Simulation summary

orthorhombic CuCoPtS₄ (Imma), electrons as charge carriers / HSE06+SOC / Seebeck coefficient at 600 K (doping 1e+18 per cm³): -628 μV/K / Seebeck coefficient at 600 K (doping 1e+19 per cm³): -430 μV/K / Seebeck coefficient at 600 K (doping 1e+20 per cm³): -242 μV/K / Seebeck coefficient at 600 K (doping 1e+21 per cm³): -97 μV/K
AgHgSbSe2 (P21/m), holes / r²SCAN+SOC (remark: The undoped crystal's own electrons and holes change the coefficient by 10 μV/K or more up to 10¹⁸ per cm³ at 300 K, up to 10¹⁹ at 600 K and up to 10²⁰ at 900 K, and the second set's often at heavier doping and lower temperature too. Those values, of which some even have their sign reversed, hang on the gap, and on giving electrons and holes the same relaxation time. r2SCAN usually makes a gap too narrow. HSE06 gives these bands a gap of 0.33 eV) / Seebeck coefficient at 600 K (doping 1e+18 per cm³): -49 μV/K
monoclinic Ba₂GaSnAs (P2₁/m), electrons as charge carriers / r²SCAN+SOC (remark: The undoped crystal's own electrons and holes change the coefficient by 10 μV/K or more up to 10¹⁹ per cm³ at 300 K, up to 10²⁰ at 600 K and up to 10²⁰ at 900 K, and the second set's often at heavier doping and lower temperature too. Those values, of which some even have their sign reversed, hang on the gap, and on giving electrons and holes the same relaxation time. r2SCAN usually makes a gap too narrow. HSE06 gives these bands a gap of 0.22 eV) / Seebeck coefficient at 600 K (doping 1e+19 per cm³): 6 μV/K
orthorhombic calcium metaborate (Pbcn), hole carriers / HSE06+SOC / Seebeck coefficient at 600 K (doping 1e+18 per cm³): 769 μV/K / Seebeck coefficient at 600 K (doping 1e+19 per cm³): 570 μV/K / Seebeck coefficient at 600 K (doping 1e+20 per cm³): 374 μV/K / Seebeck coefficient at 600 K (doping 1e+21 per cm³): 189 μV/K
antiperovskite Dy₃AlC, hole carriers / HSE06 / Seebeck coefficient at 600 K (doping 1e+18 per cm³): -28 μV/K / Seebeck coefficient at 600 K (doping 1e+19 per cm³): -26 μV/K / Seebeck coefficient at 600 K (doping 1e+20 per cm³): -4 μV/K / Seebeck coefficient at 600 K (doping 1e+21 per cm³): 76 μV/K
monoclinic lanthanum monosilicate (C2/c), electrons as charge carriers / HSE06+SOC / Seebeck coefficient at 600 K (doping 1e+21 per cm³): -9 μV/K
monoclinic Zn₂Ni₃O₈ (C2/m), hole carriers / HSE06+SOC / Seebeck coefficient at 600 K (doping 1e+18 per cm³): 805 μV/K / Seebeck coefficient at 600 K (doping 1e+19 per cm³): 607 μV/K / Seebeck coefficient at 600 K (doping 1e+20 per cm³): 409 μV/K / Seebeck coefficient at 600 K (doping 1e+21 per cm³): 213 μV/K
D024 ZrPt3 (P63/mmc), holes / r²SCAN+SOC (remark: The undoped crystal's own electrons and holes change the coefficient by 10 μV/K or more up to 10²⁰ per cm³ at 300 K, up to 10²¹ at 600 K and up to 10²¹ at 900 K, and the second set's often at heavier doping and lower temperature too. Those values, of which some even have their sign reversed, hang on the overlap, and on giving electrons and holes the same relaxation time) / Seebeck coefficient at 600 K (doping 1e+18 per cm³): -5 μV/K / Seebeck coefficient at 600 K (doping 1e+19 per cm³): -5 μV/K
orthorhombic LiLaGe₂ (Pnma), electrons as charge carriers / HSE06+SOC / Seebeck coefficient at 600 K (doping 1e+18 per cm³): 5 μV/K / Seebeck coefficient at 600 K (doping 1e+19 per cm³): 5 μV/K
1T'-molybdenum(IV) telluride, hole carriers / r²SCAN+SOC (remark: The undoped crystal's own electrons and holes change the coefficient by 10 μV/K or more up to 10²⁰ per cm³ at 300 K, up to 10²¹ at 600 K and up to 10²¹ at 900 K, and the second set's often at heavier doping and lower temperature too. Those values, of which some even have their sign reversed, hang on the overlap, and on giving electrons and holes the same relaxation time. r2SCAN can close a real gap) / Seebeck coefficient at 600 K (doping 1e+20 per cm³): 4 μV/K
tetragonal ZnHfN₂ (I4₁/amd), electrons as charge carriers / HSE06+SOC / Seebeck coefficient at 600 K (doping 1e+18 per cm³): -504 μV/K / Seebeck coefficient at 600 K (doping 1e+19 per cm³): -309 μV/K / Seebeck coefficient at 600 K (doping 1e+20 per cm³): -141 μV/K
hexagonal beryllium sulphide (P6₃mc), hole carriers / HSE06+SOC / Seebeck coefficient at 600 K (doping 1e+18 per cm³): 646 μV/K / Seebeck coefficient at 600 K (doping 1e+19 per cm³): 449 μV/K / Seebeck coefficient at 600 K (doping 1e+20 per cm³): 262 μV/K / Seebeck coefficient at 600 K (doping 1e+21 per cm³): 114 μV/K
rhombohedral LaAgTeS (R-3m), electrons as charge carriers / HSE06+SOC / Seebeck coefficient at 600 K (doping 1e+18 per cm³): -660 μV/K / Seebeck coefficient at 600 K (doping 1e+19 per cm³): -462 μV/K / Seebeck coefficient at 600 K (doping 1e+20 per cm³): -266 μV/K / Seebeck coefficient at 600 K (doping 1e+21 per cm³): -104 μV/K
CuGaTe2 (P3m1), holes / HSE06+SOC / Seebeck coefficient at 600 K (doping 1e+18 per cm³): -30 μV/K / Seebeck coefficient at 600 K (doping 1e+19 per cm³): -20 μV/K / Seebeck coefficient at 600 K (doping 1e+20 per cm³): 54 μV/K / Seebeck coefficient at 600 K (doping 1e+21 per cm³): 45 μV/K
BaCaGaF7 (P2/c), holes / r²SCAN+SOC (remark: The holes are so heavy that they may hop rather than move in bands, which the calculation assumes) / Seebeck coefficient at 600 K (doping 1e+18 per cm³): 780 μV/K / Seebeck coefficient at 600 K (doping 1e+19 per cm³): 582 μV/K / Seebeck coefficient at 600 K (doping 1e+20 per cm³): 383 μV/K / Seebeck coefficient at 600 K (doping 1e+21 per cm³): 181 μV/K
alpha-zinc diphosphide, hole carriers / HSE06+SOC / Seebeck coefficient at 600 K (doping 1e+18 per cm³): 672 μV/K / Seebeck coefficient at 600 K (doping 1e+19 per cm³): 474 μV/K / Seebeck coefficient at 600 K (doping 1e+20 per cm³): 281 μV/K / Seebeck coefficient at 600 K (doping 1e+21 per cm³): 114 μV/K
trigonal Sr₅Ta₄O₁₅ (P-3c1), electrons as charge carriers / HSE06+SOC / Seebeck coefficient at 600 K (doping 1e+18 per cm³): -641 μV/K / Seebeck coefficient at 600 K (doping 1e+19 per cm³): -443 μV/K / Seebeck coefficient at 600 K (doping 1e+20 per cm³): -254 μV/K / Seebeck coefficient at 600 K (doping 1e+21 per cm³): -130 μV/K
hexagonal ordered InSe₀.₇₅S₀.₂₅ (P6₃mc), hole carriers / r²SCAN+SOC (remark: The undoped crystal's own electrons and holes change the coefficient by 10 μV/K or more up to 10¹⁸ per cm³ at 900 K, and the second set's often at heavier doping and lower temperature too. Those values hang on the gap, and on giving electrons and holes the same relaxation time. r2SCAN usually makes a gap too narrow. HSE06 gives these bands a gap of 1.25 eV) / Seebeck coefficient at 600 K (doping 1e+21 per cm³): 33 μV/K
orthorhombic K₂PdS₂ (Immm), hole carriers / HSE06+SOC / Seebeck coefficient at 600 K (doping 1e+18 per cm³): 790 μV/K / Seebeck coefficient at 600 K (doping 1e+19 per cm³): 592 μV/K / Seebeck coefficient at 600 K (doping 1e+20 per cm³): 394 μV/K / Seebeck coefficient at 600 K (doping 1e+21 per cm³): 201 μV/K
orthorhombic BaCu₂P₄ (Fddd), electrons as charge carriers / r²SCAN+SOC (remark: The undoped crystal's own electrons and holes change the coefficient by 10 μV/K or more up to 10²¹ per cm³ at 300 K, up to 10²¹ at 600 K and up to 10²¹ at 900 K, and the second set's often at heavier doping and lower temperature too. Those values, of which some even have their sign reversed, hang on the overlap, and on giving electrons and holes the same relaxation time. r2SCAN can close a real gap. HSE06 gives these bands no gap) / Seebeck coefficient at 600 K (doping 1e+19 per cm³): 1 μV/K / Seebeck coefficient at 600 K (doping 1e+20 per cm³): -3 μV/K
orthorhombic AuTe₂I (Pmma), electrons as charge carriers / r²SCAN+SOC (remark: The undoped crystal's own electrons and holes change the coefficient by 10 μV/K or more up to 10²⁰ per cm³ at 300 K, up to 10²¹ at 600 K and up to 10²¹ at 900 K, and the second set's often at heavier doping and lower temperature too. Those values, of which some even have their sign reversed, hang on the overlap, and on giving electrons and holes the same relaxation time. r2SCAN can close a real gap. HSE06 gives these bands no gap) / Seebeck coefficient at 600 K (doping 1e+18 per cm³): 5 μV/K
orthorhombic Ba₂SnS₃F₂ (Pnma), electrons as charge carriers / r²SCAN+SOC / Seebeck coefficient at 600 K (doping 1e+18 per cm³): -612 μV/K / Seebeck coefficient at 600 K (doping 1e+19 per cm³): -414 μV/K / Seebeck coefficient at 600 K (doping 1e+20 per cm³): -222 μV/K / Seebeck coefficient at 600 K (doping 1e+21 per cm³): -55 μV/K
Ba3Ge2N2 (P21/m), electrons / HSE06+SOC / Seebeck coefficient at 600 K (doping 1e+21 per cm³): -6 μV/K
orthorhombic BaAl₂Se₄ (Cccm), electrons as charge carriers / r²SCAN+SOC / Seebeck coefficient at 600 K (doping 1e+21 per cm³): -62 μV/K
tetragonal Ca₂Sc₂Si₂O (I4/mmm), electrons as charge carriers / HSE06+SOC / Seebeck coefficient at 600 K (doping 1e+18 per cm³): 5 μV/K / Seebeck coefficient at 600 K (doping 1e+19 per cm³): 2 μV/K / Seebeck coefficient at 600 K (doping 1e+20 per cm³): -24 μV/K / Seebeck coefficient at 600 K (doping 1e+21 per cm³): -37 μV/K
monoclinic Ba₃Mg₂Sb₄ (C2/m), hole carriers / r²SCAN+SOC (remark: The undoped crystal's own electrons and holes change the coefficient by 10 μV/K or more up to 10²⁰ per cm³ at 300 K, up to 10²⁰ at 600 K and up to 10²⁰ at 900 K, and the second set's often at heavier doping and lower temperature too. Those values, of which some even have their sign reversed, hang on the overlap, and on giving electrons and holes the same relaxation time. r2SCAN can close a real gap. HSE06 gives these bands no gap) / Seebeck coefficient at 600 K (doping 1e+21 per cm³): 30 μV/K
hexagonal Cu₃Ta₇O₁₉ (P6₃/m), hole carriers / HSE06 / Seebeck coefficient at 600 K (doping 1e+18 per cm³): 751 μV/K / Seebeck coefficient at 600 K (doping 1e+19 per cm³): 553 μV/K / Seebeck coefficient at 600 K (doping 1e+20 per cm³): 356 μV/K / Seebeck coefficient at 600 K (doping 1e+21 per cm³): 164 μV/K
rhombohedral Tl₂Sr(SeO₄)₂ (R-3m), hole carriers / HSE06+SOC / Seebeck coefficient at 600 K (doping 1e+18 per cm³): 840 μV/K / Seebeck coefficient at 600 K (doping 1e+19 per cm³): 641 μV/K / Seebeck coefficient at 600 K (doping 1e+20 per cm³): 443 μV/K / Seebeck coefficient at 600 K (doping 1e+21 per cm³): 246 μV/K
rhombohedral ordered BiSbTe₁.₅Se₁.₅ (R3m), electrons as charge carriers / HSE06+SOC / Seebeck coefficient at 600 K (doping 1e+18 per cm³): 29 μV/K / Seebeck coefficient at 600 K (doping 1e+19 per cm³): -72 μV/K
rhombohedral BiScTe₃ (R3m), electrons as charge carriers / r²SCAN+SOC (remark: The undoped crystal's own electrons and holes change the coefficient by 10 μV/K or more up to 10¹⁹ per cm³ at 300 K, up to 10¹⁹ at 600 K and up to 10²⁰ at 900 K, and the second set's often at heavier doping and lower temperature too. Those values, of which some even have their sign reversed, hang on the gap, and on giving electrons and holes the same relaxation time. r2SCAN usually makes a gap too narrow. HSE06 gives these bands a gap of 0.02 eV) / Seebeck coefficient at 600 K (doping 1e+18 per cm³): 6 μV/K
orthorhombic CuGeIrS₄ (Imma), hole carriers / HSE06+SOC / Seebeck coefficient at 600 K (doping 1e+18 per cm³): 685 μV/K / Seebeck coefficient at 600 K (doping 1e+19 per cm³): 487 μV/K / Seebeck coefficient at 600 K (doping 1e+20 per cm³): 294 μV/K / Seebeck coefficient at 600 K (doping 1e+21 per cm³): 129 μV/K
tetragonal potassium tetrabromopalladate (P4/mmm), hole carriers / HSE06+SOC / Seebeck coefficient at 600 K (doping 1e+18 per cm³): 768 μV/K / Seebeck coefficient at 600 K (doping 1e+19 per cm³): 570 μV/K / Seebeck coefficient at 600 K (doping 1e+20 per cm³): 372 μV/K / Seebeck coefficient at 600 K (doping 1e+21 per cm³): 180 μV/K